DFT results

Formula  Case  Theory  Remark  Result
Si(001)-(2×1) surface terminated with hydrogen except at the reaction site  band of the rock of GeH3 bonded to Ge (4 modes per cell) at the reacting site after the step Ge2H6(g) → GeH3* + GeH3* (at neighbouring atoms of two dimers in one row (bare Ge and bare Ge)), supercell cross-section 2.4 nm²  r²SCAN+rVV10  not checked against measurements; this method's intensities are noisy on Si and Ge, and weak ones by twofold or more; the product may have lower forms  IIR per cell (E ⊥ surface) 2.8 km/mol
SiO2 (amorphous, surface OH: 4.1 nm⁻²)  band of the Si-O stretch of OH bonded to Si (mixed with the motion of the slab's own bonds; the lower in wavenumber of 2 such; one mode per cell) at the reacting site before the step O-H* + SiHCl3 → O-SiHCl2* + HCl, supercell cross-section 1.5 nm²  DFT-PBEsol  not checked against measurements; one small patch, and a learned potential made the glass; less sure, as it couples to atoms that were held; rough, from few k-points  IR band intensity per simulation cell (sum over both field directions parallel to the surface) 77 km/mol